Calculated properties

MoW2O9 [P-3m1] by PET-OMAD-S (machine-learned potential) (remark: doubtful: the cell and its end members may not have kept one structure) → energy of mixing from WO3 and MoO3 in the Pm-3m structure 1.285 meV/atom
MoWO6 [No. 123] by CHGNet 0.3.0 (machine-learned potential) → energy of mixing from WO3 and MoO3 in the Pm-3m structure -5.632 meV/atom